Computed values

When Cl₄MgN₂Zr₂ (space group P3̄m1) is calculated with G₀W₀@r²SCAN, the computed minimum direct gap minus fundamental gap from G0W0, excluding exciton binding is 0.24 eV.
When lithium zirconium chloride (space group R3̄) is calculated with G₀W₀@r²SCAN, the computed minimum direct gap minus fundamental gap from G0W0, excluding exciton binding is 0.10 eV.
When GeO₆Sr₂Zr (space group Fm3̄m) is calculated with G₀W₀@r²SCAN, the computed minimum direct gap minus fundamental gap from G0W0, excluding exciton binding is 0.00 eV.
When malayaite (CaO₅SiSn) is calculated with G₀W₀@r²SCAN, the computed minimum direct gap minus fundamental gap from G0W0, excluding exciton binding is 0.10 eV.
When Mg2SnO4 (space group P4122) is calculated with G₀W₀@r²SCAN, the computed minimum direct gap minus fundamental gap from G0W0, excluding exciton binding is 0.09 eV.
When BeO₃Si (space group Cmce) is calculated with G₀W₀@r²SCAN, the computed minimum direct gap minus fundamental gap from G0W0, excluding exciton binding is 0.00 eV.
We ran G₀W₀@r²SCAN on Li₄O₆TiZr (space group P2/c) and found that its computed minimum direct gap minus fundamental gap from G0W0, excluding exciton binding is 0.00 eV.
When vacancy-ordered double perovskite cesium hafnium bromide is calculated with G₀W₀@r²SCAN, the computed minimum direct gap minus fundamental gap from G0W0, excluding exciton binding is 0.02 eV.
We ran G₀W₀@r²SCAN on Cl₉K₂Ta₃ (space group C2/m) and found that its computed minimum direct gap minus fundamental gap from G0W0, excluding exciton binding is 0.05 eV.
We ran G₀W₀@r²SCAN on CsCl-type CsBr (space group Pm-3m) and found that its computed minimum direct gap minus fundamental gap from G0W0, excluding exciton binding is 0.00 eV.
We ran G₀W₀@r²SCAN on alpha-quartz-type aluminum phosphate and found that its computed minimum direct gap minus fundamental gap from G0W0, excluding exciton binding is 0.09 eV.
We ran G₀W₀@r²SCAN on B₂Na₃Nb₃O₁₂ (space group Cc) and found that its computed minimum direct gap minus fundamental gap from G0W0, excluding exciton binding is 0.03 eV.
We ran G₀W₀@r²SCAN on orthorhombic perovskite barium hafnium sulfide and found that its computed minimum direct gap minus fundamental gap from G0W0, excluding exciton binding is 0.00 eV.
We ran G₀W₀@r²SCAN on SrBePH (space group P4/nmm) and found that its computed minimum direct gap minus fundamental gap from G0W0, excluding exciton binding is 0.00 eV.
We ran G₀W₀@r²SCAN on AcAlF₆ (space group R3̄m) and found that its computed minimum direct gap minus fundamental gap from G0W0, excluding exciton binding is 0.00 eV.
We ran G₀W₀@r²SCAN on GaLuN₂ (space group P3m1) and found that its computed minimum direct gap minus fundamental gap from G0W0, excluding exciton binding is 0.00 eV.
We ran G₀W₀@r²SCAN on bridgmanite (MgSiO3) (space group Pnma) and found that its computed minimum direct gap minus fundamental gap from G0W0, excluding exciton binding is 0.09 eV.
We ran G₀W₀@r²SCAN on RbAlCl4 (space group Pnma) and found that its computed minimum direct gap minus fundamental gap from G0W0, excluding exciton binding is 0.00 eV.
We ran G₀W₀@r²SCAN on vacancy-ordered double perovskite Rb2HfBr6 (space group Fm-3m) and found that its computed minimum direct gap minus fundamental gap from G0W0, excluding exciton binding is 0.00 eV.
We ran G₀W₀@r²SCAN on Li₂O₄Rb₂Sn (space group P1̄) and found that its computed minimum direct gap minus fundamental gap from G0W0, excluding exciton binding is 0.01 eV.
When LaN₅SiTh₂ (space group I4/mcm) is calculated with G₀W₀@r²SCAN, the computed minimum direct gap minus fundamental gap from G0W0, excluding exciton binding is 0.07 eV.
When Ba₂LuO₆V (space group Fm3̄m) is calculated with G₀W₀@r²SCAN, the computed minimum direct gap minus fundamental gap from G0W0, excluding exciton binding is 0.06 eV.
We ran G₀W₀@r²SCAN on LaNb₂O₆V (space group Amm2) and found that its computed minimum direct gap minus fundamental gap from G0W0, excluding exciton binding is 0.15 eV.
When K₂Mo₄O₁₃ (space group P1̄) is calculated with G₀W₀@r²SCAN, the computed minimum direct gap minus fundamental gap from G0W0, excluding exciton binding is 0.05 eV.
We ran G₀W₀@r²SCAN on cesium magnesium phosphate (space group P2₁/c) and found that its computed minimum direct gap minus fundamental gap from G0W0, excluding exciton binding is 0.07 eV.
When FLi₄O₄V (space group P2₁) is calculated with G₀W₀@r²SCAN, the computed minimum direct gap minus fundamental gap from G0W0, excluding exciton binding is 0.01 eV.
When C₄N₈SiSr₂ (space group I4̄) is calculated with G₀W₀@r²SCAN, the computed minimum direct gap minus fundamental gap from G0W0, excluding exciton binding is 0.00 eV.
When Cl₂Cs (space group I4/mmm) is calculated with G₀W₀@r²SCAN, the computed minimum direct gap minus fundamental gap from G0W0, excluding exciton binding is 0.00 eV.